{"formula": "As1 Ba1 Pd2 Sn1", "sg": "P4/nmm", "xc": "r2SCAN", "formation energy from the elements [eV atom⁻¹]": -0.80}
{"formula": "Al1 Mo2 Si3", "sg": "P4mm", "xc": "r2SCAN", "avg. Bader charge (Mo) [e]": -0.31, "avg. Bader charge (Al) [e]": 1.70, "avg. Bader charge (Si) [e]": -0.36}
{"formula": "Ge3 La2 Ni4 P1", "sg": "P4mm", "xc": "r2SCAN", "average atomic basin volume of lanthanum from Bader analysis [Å³]": 20.6, "average atomic basin volume of nickel from Bader analysis [Å³]": 13.5, "average atomic basin volume of germanium from Bader analysis [Å³]": 18.3, "average atomic basin volume of phosphorus from Bader analysis [Å³]": 18.4}
{"formula": "C2 Cs1 O6 Y1", "sg": "C2/c", "xc": "HSE06", "calculated minimum direct energy gap [eV]": 6.15, "bandgap calculated with spin–orbit coupling (SOC) [eV]": 6.15}
{"formula": "RbZn(HSeO3)2Br", "sg": "P2/c", "xc": "r2SCAN", "size of the Zn NMR quadrupolar coupling C_Q [MHz]": 12.6, "maximum zinc nuclear quadrupole resonance (NQR) frequency [MHz]": 3.56, "main component V_zz of the EFG tensor at H [×10²¹ V/m²]": 2.91, "asymmetry parameter of the electric field gradient at H": 0.14, "size of the H NMR quadrupolar coupling C_Q [MHz]": 0.201, "maximum hydrogen nuclear quadrupole resonance (NQR) frequency [MHz]": 0.158}
{"formula": "SrCaPd5As2", "sg": "P4/mmm", "xc": "r2SCAN", "strontium 4d density of states at the Fermi energy per eV per strontium atom": 0.31, "calcium 3d density of states at the Fermi energy per eV per calcium atom": 0.12, "palladium 4d density of states at the Fermi energy per eV per palladium atom": 0.28, "arsenic 4s density of states at the Fermi energy per eV per arsenic atom": 0.035, "arsenic 4p density of states at the Fermi energy per eV per arsenic atom": 0.47}
{"formula": "In4 Pt3", "sg": "R-3m", "xc": "r2SCAN", "elastic modulus c11 [GPa]": 121, "elastic modulus c12 [GPa]": 104, "elastic modulus c13 [GPa]": 103, "elastic modulus c33 [GPa]": 170, "elastic modulus c44 [GPa]": 48.4, "elastic modulus c14 [GPa]": 6.5}
{"formula": "I-gold monobromide", "xc": "r2SCAN+rVV10", "main component V_zz of the EFG tensor at Br [×10²¹ V/m²]": -41.1, "asymmetry parameter of the electric field gradient at Br": 0.13, "size of the Br NMR quadrupolar coupling C_Q [MHz]": 307, "maximum bromine nuclear quadrupole resonance (NQR) frequency [MHz]": 154}
{"formula": "NaTl2InCl4", "sg": "P2/m", "xc": "r2SCAN+rVV10", "size of the In NMR quadrupolar coupling C_Q [MHz]": 30.9, "maximum indium nuclear quadrupole resonance (NQR) frequency [MHz]": 4.98}
{"formula": "Br6 Cd1 Np1", "sg": "C2/m", "xc": "r2SCAN+rVV10 shifted to the HSE06 gap", "threshold energy for direct absorption of 1 per micrometer [eV]": 3.01, "calculated absorption threshold measured from the band-gap energy [eV]": 0.17, "threshold energy for direct absorption of 10 per micrometer [eV]": 3.43, "589 nm absorption coefficient due to k-conserving transitions [per μm]": 0.00, "theoretical maximum power conversion efficiency of a 0.5 μm thick solar cell from direct absorption [%]": 3.9}
{"formula": "tetragonal rubidium hexaiodotellurate", "xc": "r2SCAN+rVV10", "band gap pressure coefficient [meV/GPa]": -107, "calculated dE_g/d ln V [eV]": 1.54, "calculated V(∂E_g^dir/∂V) [eV]": 0.78, "hydrostatic bulk modulus [GPa]": 14.4}
{"formula": "KY(CO3)2", "sg": "C2/c", "xc": "r2SCAN", "effective mass of holes in a direction inclined at 12° to [101] [m0]": 2.2, "hole effective mass along the b axis [m0]": 2.7, "hole effective mass along [10−1] [m0]": 13}
{"formula": "Fe3 Mo6 N2 Pt1", "sg": "P2_1", "xc": "r2SCAN", "μ_0M_s [T]": 0.60, "spin polarization ratio at the Fermi level [%]": -40}
{"formula": "SrNi2GeP", "sg": "I4mm", "xc": "r2SCAN", "main component V_zz of the EFG tensor at Sr [×10²¹ V/m²]": -1.64, "asymmetry parameter of the electric field gradient at Sr": 0.00, "size of the Sr NMR quadrupolar coupling C_Q [MHz]": 12.1, "maximum strontium nuclear quadrupole resonance (NQR) frequency [MHz]": 2.02, "main component V_zz of the EFG tensor at Ni [×10²¹ V/m²]": -1.52, "asymmetry parameter of the electric field gradient at Ni": 0.69}
{"formula": "Ca13 F43 In6", "sg": "R3", "xc": "r2SCAN", "average atomic basin volume of calcium from Bader analysis [Å³]": 11.4, "average atomic basin volume of indium from Bader analysis [Å³]": 10.8, "average atomic basin volume of fluorine from Bader analysis [Å³]": 12.8}
{"formula": "Hf1 N2 Sr1", "sg": "P4/nmm", "xc": "r2SCAN", "main component V_zz of the EFG tensor at Sr [×10²¹ V/m²]": 3.07, "asymmetry parameter of the electric field gradient at Sr": 0.00, "size of the Sr NMR quadrupolar coupling C_Q [MHz]": 22.7, "maximum strontium nuclear quadrupole resonance (NQR) frequency [MHz]": 3.78, "main component V_zz of the EFG tensor at Hf [×10²¹ V/m²]": 3.61, "asymmetry parameter of the electric field gradient at Hf": 0.00}
{"formula": "CaV2O6·4H2O", "sg": "P-1", "xc": "r2SCAN", "main component V_zz of the EFG tensor at Ca [×10²¹ V/m²]": -1.44, "asymmetry parameter of the electric field gradient at Ca": 0.97, "size of the Ca NMR quadrupolar coupling C_Q [MHz]": 1.42, "maximum calcium nuclear quadrupole resonance (NQR) frequency [MHz]": 0.274}
{"formula": "Sr2Ir4GaSn3", "sg": "P-4m2", "xc": "r2SCAN", "volume-normalised absorption cross-section of a small spherical particle in water over 400–700 nm [μm²/μm³]": 22, "volume-normalised absorption cross-section of a small spherical particle in water over 700–1350 nm [μm²/μm³]": 5.6}
{"formula": "Cu1 Ge3 La2 Rh2", "sg": "Amm2", "xc": "r2SCAN", "reflectance at 450 nm [%]": 45, "reflectance at 550 nm [%]": 43, "reflectance at 633 nm [%]": 49, "reflectance at 650 nm [%]": 50}
{"formula": "Ca2 Ga4 Pt5", "sg": "Fmmm", "xc": "r2SCAN", "average atomic basin volume of calcium from Bader analysis [Å³]": 14.1, "average atomic basin volume of platinum from Bader analysis [Å³]": 24.0, "average atomic basin volume of gallium from Bader analysis [Å³]": 14.6}
{"formula": "CaMgAu2Al", "sg": "I-4m2", "xc": "r2SCAN", "interband part of Im ε(ω) at a photon energy of 3 eV": 4.8, "interband part of Im ε(ω) at a photon energy of 5 eV": 4.9}
{"formula": "trigonal lithium hexafluorozirconate", "xc": "r2SCAN", "average atomic basin volume of lithium from Bader analysis [Å³]": 2.9, "average atomic basin volume of zirconium from Bader analysis [Å³]": 9.8, "average atomic basin volume of fluorine from Bader analysis [Å³]": 13.8}
{"formula": "3R beta-copper thiocyanate", "sg": "R3m", "xc": "r2SCAN", "rigidity modulus [GPa]": 16.4, "elastic modulus [GPa]": 44.6, "Poisson's ratio (μ)": 0.36, "calculated density [g/cc]": 2.98, "hydrostatic bulk modulus [GPa]": 44.9, "universal anisotropy index (5G_V/G_R + K_V/K_R − 6)": 4.8, "experimental value": "CuSCN (orthorhombic, Pbca): density = 2.98 g/cm³"}
{"formula": "Ag1 Cu1 O4 Sb1", "sg": "Imma", "xc": "HSE06", "calculated energy gap [eV]": 1.81}
{"formula": "Ag2 La1 Mg1", "sg": "Amm2", "xc": "r2SCAN", "formation energy from the elements [eV atom⁻¹]": -0.15}
{"formula": "Cl9 Nb2 Rb5 S4", "sg": "Immm", "xc": "r2SCAN+rVV10", "hole effective mass along the a axis [m0]": 0.85}
{"formula": "Li2CrV3O8", "sg": "C2/c", "xc": "r2SCAN+U shifted to the HSE06 gap", "calculated absorption threshold measured from the band-gap energy [eV]": 0.04, "threshold energy for direct absorption of 10 per micrometer [eV]": 1.64, "589 nm absorption coefficient due to k-conserving transitions [per μm]": 31, "theoretical maximum power conversion efficiency of a 0.5 μm thick solar cell from direct absorption [%]": 29.7}
{"formula": "Ag1 Au6 Mg5", "sg": "Immm", "xc": "r2SCAN", "avg. Bader charge (Mg) [e]": 1.62, "avg. Bader charge (Ag) [e]": 0.04, "avg. Bader charge (Au) [e]": -1.36}
{"formula": "Co1 Mn1 Nb1", "sg": "Imma", "xc": "r2SCAN", "main component V_zz of the EFG tensor at Nb [×10²¹ V/m²]": -0.79, "asymmetry parameter of the electric field gradient at Nb": 0.40, "size of the Nb NMR quadrupolar coupling C_Q [MHz]": 6.14, "maximum niobium nuclear quadrupole resonance (NQR) frequency [MHz]": 1.01, "main component V_zz of the EFG tensor at Mn [×10²¹ V/m²]": 1.76, "asymmetry parameter of the electric field gradient at Mn": 0.60}
{"formula": "ordered Sb2Se2.625S0.375", "sg": "P-1", "xc": "r2SCAN+rVV10", "normalized first moment of the occupied S 3p projected density of states about the VBM [eV]": -2.78}
{"formula": "C13H14O3S", "sg": "P-1", "xc": "HSE06", "calculated minimum direct energy gap [eV]": 4.26, "bandgap calculated with spin–orbit coupling (SOC) [eV]": 4.24}
{"formula": "LaCuGa4", "sg": "Cmcm", "xc": "r2SCAN", "formation energy from the elements [eV atom⁻¹]": -0.45}